compound; case; theory; remark; common logarithm of the reaction probability per surface collision from the gas phase at 300 °C, layer blocking not included
reaction Ru(C6H6)(tmm)* → Ru(C6H6)* + tmm* on Ru(0001) precovered with 10.1 H per nm²; 1.59 nm² cell, tmm: trimethylenemethane; harmonic transition-state theory on rev-vdW-DF2; "this method missed its lab check on clean surfaces' barriers; the barrier may be too high, as the path starts above the reactants' lowest state; the search may have missed a lower arrangement of the layer; the path may rise further; any barrier to entering the layer is left out; only an estimate, as no saddle converged; may be too fast, as any rise to the separated fragments isn't counted"; 0.0